Computed values

Q: What does DFT-r2SCAN give for Sr4IrAu (P4/mmm)?
A: The mean density of states in a window of roughly ±0.4 eV centred on EF is 0.339 states/eV per atom.

Task: estimate the vdW-DF3-opt2 result for monoclinic Si4GeC3 (Cm).
Answer: mean density of states in a window of roughly ±0.4 eV centred on EF 0.164 states/eV per atom

Q: What does r2SCAN+rVV10 give for trigonal NiSe2 (P-3m1)?
A: The mean density of states in a window of roughly ±0.4 eV centred on EF is 0.446 states/eV per atom and the frequency of the highest optical mode at Γ in the computed cell is 276.3 1/cm.

Task: estimate the DFT-PBEsol result for monoclinic SnCd6S3Te4 (Cm) (in the SnGe6S3Te4 lattice).
Answer: mean density of states in a window of roughly ±0.4 eV centred on EF 0.171 states/eV per atom